Calculated properties

[HSE06-D3(BJ) on r2SCAN+rVV10 geometries] bilayer of α-In2Se3 (fourfold side down) on α-In2Se3 (fourfold side up) midway between AcBbA BcCaB and AcBbA CaAbC stacking, in-plane lattice strained -4% along both axes, site letters run upward, cations lowercase and anions uppercase (remark: not checked against measurements; a layer's own planes slip at some shifts, so it may keep its form only by symmetry; sensitive to the layer spacing, which this method didn't relax): energy relative to AcBbA BcCaB stacking = 25.06 meV per unit cell